crystal	case	method	remark	result
gas-phase reaction Ti(NMe2)3(NC4H8) → Ti(NMe2)3 + NC4H8	NC4H8: pyrrolidino	a collision-limit estimate on ωB97M-V//PBE0-D3(BJ)	not checked against measurements; unsure, as CCSD(T) disagrees	log10 of the upper limit to the high-pressure-limit rate constant (s⁻¹) at 200 °C -15.2; log10 of the upper limit to the high-pressure-limit rate constant (s⁻¹) at 300 °C -9.1; log10 of the upper limit to the high-pressure-limit rate constant (s⁻¹) at 400 °C -4.8
α-Al2O3	C-vacancy pair (CAl–VAl), charge +2, spin 2, about C1 symmetry, nucleus: Al with 6 O at 1.89 to 1.94 Å, part of the defect, 3.69 Å from the atom with the most spin	DD-PBE0 on HSE06 geometries	the ground state is unsure	²⁷Al CQ 3.50 MHz; net unpaired spin inside the atomic Voronoi polyhedron 0.000 electrons
Ni(EtCp) adsorbed on Si-terminated NiSi2(111)	-	optB88-vdW//rev-vdW-DF2	the same calculation in rev-vdW-DF2 missed its lab check	formation energy relative to Ni(s), CH4(g) and H2(g) 5.53 eV
a-TiO2 (4.1 OH/nm²)	reaction O-H* + MoO2Cl2 → O-MoO2Cl* + HCl at a full inhibitor layer of acetic acid (bound by AcOH + OH* → C2H3O2* + H2O; 4.1 per nm²), less one molecule per cell,, 1.46 nm² supercell, gas pressure 10 Pa	transition-state theory on optB88-vdW//r²SCAN+rVV10	not checked against measurements; one patch of a glass that a learned potential made; with estimated vibrations	Arrhenius parameter Ea for the rate constant from the adsorbed state at 400 °C 0.69 eV; log10(k/s⁻¹) from the adsorbed state at 400 °C 8.0; base-10 logarithm of the reverse rate coefficient in s⁻¹ at 400 °C 9.1; decadic logarithm of the reaction probability per incident molecule at 400 °C -2.6
bare Ru(0001) slab	reaction Hthd → thd* + H* (by O-H scission; Hthd = 2,2,6,6-tetramethyl-3,5-heptanedione (enol)), 1.57 nm² supercell	r²SCAN+rVV10	this method missed its lab check on barriers	energy barrier with respect to the adsorbed state 0.77 eV; transition-state energy relative to the separated reactants -1.69 eV
bare W(110) slab	tetrakis(ethylmethylamido)hafnium adsorbed on a full inhibitor layer of aniline (bound by aniline → C6H6N* + ½ H2; 2.0 per nm²), less one molecule per cell,, 1.48 nm² supercell	transition-state theory on r²SCAN+rVV10	not checked against measurements; with estimated vibrations	molecular desorption activation energy from the local Arrhenius slope at 250 °C 2.19 eV; log10 of the pre-exponential for desorption of the adsorbed molecule without reaction, in s⁻¹, at 250 °C 24.1; log10 of the rate coefficient for molecular desorption in s⁻¹ at 150 °C -1.9; log10 of the rate coefficient for molecular desorption in s⁻¹ at 250 °C 3.1; log10 of the rate coefficient for molecular desorption in s⁻¹ at 350 °C 6.4
SiCO glass without hydrogen (carbon content 9 at.%, represented by Si42C10O64)	reaction Si-O + H2 → Si-H + H-O of one molecule with one Si-O bond, single 1.67 Å bond picked for low TS energy, attacked Si 4-fold coordinated by O, leaving O 2-fold coordinated by Si, bond angle at that O 158°	transition-state theory on r²SCAN+rVV10	not checked against measurements; the glass is a bond-switching model; no tunnelling or back reaction	log10 of the attempt frequency in s⁻¹ at 900 °C, including the zero-point energy factor 9.0
unimolecular gas-phase decomposition of W(CO)3(NH3) to W(CO)2(NH3) + CO	-	PBE0-D3(BJ)//ωB97X-D3(BJ)	not checked against measurements	bond strength (BDE, 0 K) 3.11 eV